Calculated properties

formula & space group & system & method & remark & result \\
\hline
monoclinic YAl$_3$N$_4$ & Cm & Na in an interstitial position (Na$_\text{i}$), chemically ordered alloy & HSE06 + a hydrogenic model with r2SCAN's band mass & a lower state may be missing; the host's gap may be too narrow; this method missed its lab check & (0/+1) level relative to the valence band maximum 3.70 eV; donor ionization energy (0/+1) 0.04 eV \\
2H-WSe2 & P63/mmc & interstitial Al & r2SCAN+rVV10 & the spin is unsure; a lower state may be missing & unpaired electron count at charge +2 1; unpaired electron count at charge +1 0.0; Al site-projected magnetic moment inside the PAW augmentation sphere, defect charge +2 0.12 μB \\
the transition state of the gas-phase abstraction CrO2Cl2 + H → CrO2Cl + HCl & - & doublet path & ωB97X-D3(BJ) & - & imaginary frequency ν‡ (absolute value) 1500 cm-1; sum of Hirshfeld atomic charges Σq over the fragment from reactant 1 -0.03 e; net spin population on the first reactant fragment 0.29 \\
RP-phase Ba$_2$HfO$_4$ & - & I4/mmm, stress-free & r2SCAN+rVV10 & not checked against measurements & O-projected weight of the valence band edge 0.92; Ba-projected weight of the valence band edge 0.05; barium character of the conduction-band-edge states 0.93; oxygen character of the conduction-band-edge states 0.07 \\
Zn(C$_3$H$_2$O$_4$)$_2$(H$_2$O)²⁻ ion in water solution & - & trigonal bipyramidal, singlet, ligand bound by 4 carboxyl O; ligand, in any protonation state: malonate & ωB97M-V/SMD//B3LYP-D4 with no outer waters & - & smallest Wiberg bond index for carboxy O atoms bound to Zn 0.13; largest zinc–carboxyl oxygen Wiberg bond order 0.15; Wiberg bond index between zinc and the aqua ligand 0.10 \\
homogeneous gas-phase protolytic reaction between AlH(CH$_3$)$_2$ and HCl producing AlH(CH$_3$)Cl and CH$_4$ & - & - & r2SCAN-D4//ωB97X-D3(BJ) & the same calculation in ωB97M-V missed its lab check on activation energies & singlet TS enthalpy relative to isolated reactants (T = 298 K) -21.6 kJ mol⁻¹ \\
GaMe3 adsorbed on hydroxylated α-Al2O3(0001), with 15.3 bridging OH per nm² & - & intact molecule, surface coverage 0.73 nm^-2 & RPBE-D3//r2SCAN+rVV10 & not checked against measurements & binding energy to the surface (negative if bound) -1.00 eV \\
β-Ga$_2$O$_3$ & - & V_O, 3-fold O site (bonded to 2 tetrahedral Ga), q = +2, without phonon–carrier scattering, defect density 1e20 cm⁻³ & r2SCAN + T-matrix and Boltzmann transport & this method missed its lab check on dopants that give free carriers; the defect's scattering is probably a little low; a lower structure may have been missed; this charge state may not be the stable one & mean defect-induced phonon scattering rate at 1.5 THz 3.5 ns⁻¹; mean defect-induced phonon scattering rate at 2 THz 57 ns⁻¹; mean defect-induced phonon scattering rate at 3 THz 68 ns⁻¹; mean defect-induced phonon scattering rate at 4 THz 110 ns⁻¹; mean defect-induced phonon scattering rate at 6 THz 120 ns⁻¹ \\